{"compound": "Fe₂Co₃", "space_group": "R-3m, #166", "system": "(0001) facet, 12.1 Å slab", "method": "PBEsol", "γ_surf [J/m2]": 2.98}
{"compound": "Ni₂Ga₂Al", "space_group": "P-3m1, #164", "system": "(11-20) facet, 6.0 Å slab", "method": "PBEsol", "theoretical E_gap [eV]": 0.00}
{"compound": "Au7In6Sn2", "space_group": "R3", "system": "Ga substituting for In (11-fold site), 1 in 12", "method": "r²SCAN+SOC", "remark": "doubtful: it includes the strain energy of another functional's geometry", "substitution energy [eV]": -0.04}
{"compound": "MoCo2Ni", "space_group": "I-4m2", "system": "(100) surface, 7.1 Å film", "method": "r2SCAN", "average nearest-neighbor distance [angstrom]": 2.478, "slab thickness between the outermost nuclei [angstrom]": 5.498, "shortest interatomic distance [angstrom]": 2.442}
{"compound": "CsOsNO3", "space_group": "Pnma", "system": "(010) surface, 7.3 Å film", "method": "MACE-MPA-0 (machine-learned potential)", "γ_surf [J/m2]": 0.16}
{"compound": "Bi₃InSe₆", "space_group": "P2₁/m, #11", "system": "(010) facet, 6.2 Å slab", "method": "r2SCAN", "electron affinity (EA) [eV]": 4.33}
{"compound": "Cs2AgAuCl6", "space_group": "I4/mmm", "system": "(100) surface, 3.6 Å film", "method": "HISS+SOC", "E_vac − E_VBM [eV]": 7.56}
{"compound": "MgTaN₂", "space_group": "I4₁/amd, #141", "method": "HSE06", "DOS within ~0.4 eV of E_F [states/eV per atom]": 0.154}